Simulation summary

rev-vdW-DF2 predicts that Ru(tmm)(CO)3 adsorbed on Ru(0001) precovered with 1.9 tmm per nm² (1.59 nm² cell, tmm: trimethylenemethane) has a shortest bond from adsorbate Ru to surface Ru of 2.67 Å, a shortest bond from adsorbate C to surface Ru of 2.01 Å, a shortest bond from adsorbate O to surface Ru of 2.21 Å, a longest Ru-C bond length within the adsorbate of 2.31 Å, a longest C-C bond length within the adsorbate of 1.49 Å and a C-H bond length within the adsorbate of 1.14 Å.